DFT results

Sc2WB6 in P63/mmc, (10-12) surface / DFT-r2SCAN / work function φ: 3.7 eV
(110)-oriented tetragonal Y<sub>2</sub>Au<sub>6</sub>Cd surface in I4/mmm / DFT-r2SCAN / work function φ: 4.0 eV
BaPd5Sb4 in I-4, (310) surface / DFT-r2SCAN / work function φ: 4.1 eV
(110)-oriented monoclinic AgCuO<sub>2</sub> surface in P2<sub>1</sub>/c / DFT-r2SCAN / work function φ: 5.3 eV
(111)-oriented cubic TiPt<sub>2</sub>Zn surface in Fm-3m / DFT-r2SCAN / work function φ: 4.8 eV
(001)-oriented triclinic Ca<sub>6</sub>Ta<sub>7</sub>N<sub>14</sub> surface in P-1 / DFT-r2SCAN / work function φ: 3.1 eV
(111)-oriented tetragonal NiRuAl<sub>2</sub> surface in P4/mmm, spin polarisation off / DFT-r2SCAN / work function φ: 4.8 eV
(101)-oriented orthorhombic Ir<sub>2</sub>InP surface in Pmmn / DFT-r2SCAN / work function φ: 4.7 eV
WMo2Tc3Al in P4/mmm, (110) surface / DFT-r2SCAN / work function φ: 4.8 eV
(221)-oriented cubic Nb<sub>6</sub>IrSi surface in Pm-3 / DFT-r2SCAN / work function φ: 3.9 eV
(101)-oriented tetragonal HfZn<sub>2</sub>Al surface in P4/mmm / DFT-PBEsol / work function φ: 4.1 eV
(010)-oriented orthorhombic IrBeB<sub>3</sub> surface in Pmn2<sub>1</sub> / DFT-PBEsol / work function φ: 4.6 eV
(110)-oriented tetragonal Ni<sub>2</sub>Be<sub>2</sub>P surface in I4mm, spin polarisation off / DFT-r2SCAN / work function φ: 4.9 eV
CaLa3In2 in P4/mmm, (103) surface / DFT-PBEsol / work function φ: 3.3 eV
(11-20)-oriented hexagonal BaPd<sub>5</sub> surface in P6/mmm / DFT-r2SCAN / work function φ: 3.8 eV
(01-13)-oriented trigonal Y<sub>3</sub>N<sub>2</sub>S surface in P-3m1 / DFT-PBEsol / work function φ: 2.7 eV
(010)-oriented orthorhombic Pd<sub>4</sub>CdSi<sub>3</sub> surface in Pmn2<sub>1</sub> / DFT-r2SCAN / work function φ: 4.5 eV
(211)-oriented L12 ZrPt<sub>3</sub> surface / r2SCAN+rVV10 / work function φ: 4.8 eV
(100)-oriented tetragonal FeIr<sub>8</sub> surface in I4/mmm / DFT-r2SCAN / work function φ: 4.9 eV
LuZrHgTl5 in P4/mmm, (113) surface / DFT-r2SCAN / work function φ: 3.9 eV
Hf2IrAl3 in R-3m, (11-23) surface / DFT-r2SCAN / work function φ: 4.1 eV
(111)-oriented monoclinic Ca<sub>2</sub>TaNbN<sub>4</sub> surface in P2/m / DFT-r2SCAN / work function φ: 1.7 eV
(11-21)-oriented trigonal Y<sub>3</sub>NiRh<sub>2</sub> surface in P-3m1, spin polarisation off / DFT-r2SCAN / work function φ: 3.0 eV
(103)-oriented tetragonal Mo<sub>2</sub>Si surface in I4/mcm / DFT-r2SCAN / work function φ: 4.3 eV